At the the study of adsorption in BEEF-vdW (on RPBE's structures) level, Heusler InZrAu2(1 1 0) shows a standard deviation of the hydrogen adsorption energy over the BEEF-vdW ensemble of 0.09 eV, a BEEF-vdW ensemble standard deviation of the CO adsorption energy of 0.13 eV and a BEEF-vdW ensemble uncertainty in the adsorption energy difference between H and CO of 0.16 eV.